Simulation summary

crystal; space group; functional; remark; highest Γ-point phonon frequency [1/cm]
Ni₂Cu₁₃; P1̄, triclinic; PET-OMat-S (machine-learned potential); without LO-TO splitting; 250